Calculated properties

Calculations on triclinic Ni5Al6O14 (P-1, no. 2) with HSE06 hybrid DFT yield a calculated bandgap of 4.74 eV.